Calculated properties

formula  system  theory  remark  result
amorphous indium gallium zinc oxide with an atomic ratio of In:Ga:Zn = 2:1:3  O atom (bonded to 4 Zn; 3.17 Å from the defect) at an O vacancy (charge 0; the missing O was bonded to 2 In, 1 Ga and 1 Zn; nearest metals Ga at 1.7 Å, In at 2.1 Å, In at 2.4 Å, Zn at 2.7 Å and Zn at 2.9 Å)  HSE06 on r2SCAN geometries  such values missed their lab check; a learned potential made the glass; it may ionize in a larger cell  C_Q(¹⁷O) 1.57 MHz
amorphous InGaZnO4  O atom (bonded to 2 In, 1 Ga and 1 Zn; 3.08 Å from the defect) at an O vacancy (charge +2; the missing O was bonded to 1 Ga and 3 Zn; nearest metals Zn at 2.1 Å, Zn at 2.6 Å, Zn at 2.7 Å, Ga at 2.9 Å and In at 3.5 Å)  DFT-r2SCAN  such values missed their lab check; a learned potential made the glass  C_Q(¹⁷O) -2.87 MHz; electric field gradient asymmetry parameter 0.87
amorphous indium gallium zinc oxide with an atomic ratio of In:Ga:Zn = 1:4:1  O atom (bonded to 3 Ga; 3.59 Å from the defect) at interstitial H (charge -1; as H on metal; nearest metals Ga at 1.6 Å, Ga at 2.2 Å, Ga at 3.2 Å, Ga at 3.3 Å and In at 3.4 Å)  DFT-r2SCAN  such values missed their lab check; a learned potential made the glass; usually not the lowest form at this charge; includes a lasting rearrangement of the glass  C_Q(¹⁷O) 4.32 MHz; electric field gradient asymmetry parameter 0.15
a-In-Zn-O (cation ratio In:Zn = 1:1)  O atom (bonded to 2 In and 2 Zn; 3.40 Å from the defect) at an O vacancy (charge 0; the missing O was bonded to 2 In and 3 Zn; nearest metals Zn at 1.7 Å, In at 2.0 Å, Zn at 2.2 Å, Zn at 2.6 Å and In at 2.6 Å)  LAK on r2SCAN geometries  such values missed their lab check; a learned potential made the glass  C_Q(¹⁷O) -2.11 MHz
amorphous indium gallium zinc oxide with an atomic ratio of In:Ga:Zn = 1:3:2  O atom (bonded to 1 In and 2 Ga; 1.89 Å from the defect) at interstitial H (charge -1; as a hydroxyl; nearest metals Zn at 2.6 Å, Ga at 2.6 Å, Ga at 2.7 Å, In at 3.3 Å and In at 3.3 Å)  DFT-r2SCAN  such values missed their lab check; a learned potential made the glass; metals trap two of the electrons, and in HSE06 such forms are almost never as stable as charge +1  C_Q(¹⁷O) 3.39 MHz; electric field gradient asymmetry parameter 0.41
a-Ga-Zn-O (cation ratio Ga:Zn = 1:2)  O atom (bonded to 1 Ga and 2 Zn; to 1 Ga and 3 Zn without the defect; 3.39 Å from the defect) at an O vacancy holding one H (charge -1; as H on metal; the missing O was bonded to 1 Ga and 3 Zn; nearest metals Zn at 1.5 Å, Zn at 1.6 Å, Zn at 1.8 Å, Zn at 2.0 Å and Zn at 3.3 Å)  HSE06 on r2SCAN geometries  such values missed their lab check; a learned potential made the glass; metals trap two of the electrons, and in HSE06 such forms are almost never as stable as charge +1  C_Q(¹⁷O) 5.06 MHz
amorphous indium gallium zinc oxide with an atomic ratio of In:Ga:Zn = 1:1:4  O atom (bonded to 1 Ga and 3 Zn; 3.60 Å from the defect) at interstitial H (charge -1; as a hydroxyl; nearest metals Zn at 2.4 Å, Zn at 2.5 Å, Ga at 2.5 Å, Ga at 2.8 Å and In at 3.2 Å)  DFT-r2SCAN  such values missed their lab check; a learned potential made the glass; it may ionize in a larger cell; metals trap two of the electrons, and in HSE06 such forms are almost never as stable as charge +1; includes a lasting rearrangement of the glass  C_Q(¹⁷O) -2.21 MHz; electric field gradient asymmetry parameter 0.35
amorphous indium gallium zinc oxide with an atomic ratio of In:Ga:Zn = 4:2:3  O atom (bonded to 2 In, 1 Ga and 1 Zn; to 2 In and 1 Ga without the defect; 3.46 Å from the defect) at an O vacancy holding one H (charge -1; as H on metal; the missing O was bonded to 2 In and 2 Zn; nearest metals In at 2.1 Å, Zn at 2.2 Å, Zn at 2.3 Å, In at 2.4 Å and In at 2.8 Å)  DFT-r2SCAN  such values missed their lab check; a learned potential made the glass; it may ionize in a larger cell; metals trap two of the electrons, and in HSE06 such forms are almost never as stable as charge +1  C_Q(¹⁷O) -2.40 MHz; electric field gradient asymmetry parameter 0.50
amorphous indium gallium zinc oxide with an atomic ratio of In:Ga:Zn = 2:2:1  O atom (bonded to 1 In and 2 Ga at 1.83 to 2.06 Å), pristine, quenched model 2  HSE06 on r2SCAN geometries  such values missed their lab check; a learned potential made the glass  C_Q(¹⁷O) 5.11 MHz
amorphous In-Ga-Zn oxide (In:Ga:Zn = 2:1:1)  O atom (bonded to 1 In, 1 Ga and 1 Zn; 2.77 Å from the defect) at an O vacancy (charge 0; the missing O was bonded to 3 In and 1 Ga; nearest metals In at 1.8 Å, Ga at 1.9 Å, In at 2.6 Å, In at 3.4 Å and In at 3.6 Å)  LAK on r2SCAN geometries  such values missed their lab check; a learned potential made the glass  C_Q(¹⁷O) 4.43 MHz
non-crystalline In₂O₃  O atom (bonded to 4 In; 3.69 Å from the defect) at an O vacancy (charge 0; the missing O was bonded to 4 In; nearest metals In at 2.0 Å, In at 2.0 Å, In at 2.4 Å, In at 2.7 Å and In at 4.0 Å)  HSE06 on r2SCAN geometries  such values missed their lab check; a learned potential made the glass; it may ionize in a larger cell  C_Q(¹⁷O) -2.01 MHz
amorphous indium gallium zinc oxide with an atomic ratio of In:Ga:Zn = 3:2:1  O atom (bonded to 2 In, 1 Ga and 1 Zn; 3.76 Å from the defect) at an O vacancy (charge 0; the missing O was bonded to 2 In and 2 Ga; nearest metals In at 2.1 Å, In at 2.1 Å, Ga at 2.1 Å, Ga at 2.4 Å and In at 3.5 Å)  LAK on r2SCAN geometries  such values missed their lab check; a learned potential made the glass  C_Q(¹⁷O) 1.99 MHz
amorphous indium gallium zinc oxide with an atomic ratio of In:Ga:Zn = 2:1:2  O atom (bonded to 2 In, 1 Ga and 1 Zn; 3.57 Å from the defect) at an O vacancy (charge +2; the missing O was bonded to 2 In and 2 Zn; nearest metals Zn at 1.8 Å, In at 2.3 Å, Zn at 2.9 Å, In at 2.9 Å and Zn at 3.2 Å)  LAK on r2SCAN geometries  such values missed their lab check; a learned potential made the glass  C_Q(¹⁷O) -3.71 MHz
a-In-Ga-O (cation ratio In:Ga = 3:1)  O atom (bonded to 4 In; 3.47 Å from the defect) at an O vacancy (charge +2; the missing O was bonded to 3 In and 1 Ga; nearest metals In at 2.2 Å, Ga at 2.3 Å, In at 2.3 Å, In at 2.8 Å and Ga at 3.1 Å)  DFT-r2SCAN  such values missed their lab check; a learned potential made the glass; the sign means little, as η is near 1  C_Q(¹⁷O) -3.56 MHz; electric field gradient asymmetry parameter 0.95
amorphous indium gallium zinc oxide with an atomic ratio of In:Ga:Zn = 1:2:1  O atom (bonded to 2 Ga and 2 Zn; 3.11 Å from the defect) at an O vacancy (charge +2; the missing O was bonded to 3 Ga; nearest metals Ga at 2.5 Å, Ga at 2.6 Å, Ga at 2.8 Å, Zn at 3.5 Å and Ga at 3.6 Å)  LAK on r2SCAN geometries  such values missed their lab check; a learned potential made the glass; includes a lasting rearrangement of the glass  C_Q(¹⁷O) 2.63 MHz
amorphous In-Ga-Zn oxide (In:Ga:Zn = 1:1:2)  O atom (bonded to 1 Ga and 2 Zn; to 1 In, 1 Ga and 2 Zn without the defect; 2.38 Å from the defect) at an O vacancy holding two H (charge +2; as one H on metal and a hydroxyl; the missing O was bonded to 1 In, 1 Ga and 2 Zn; nearest metals In at 2.0 Å, Zn at 2.2 Å, Zn at 2.4 Å, Ga at 2.6 Å and Zn at 3.5 Å)  LAK on r2SCAN geometries  such values missed their lab check; a learned potential made the glass; includes a lasting rearrangement of the glass  C_Q(¹⁷O) 4.92 MHz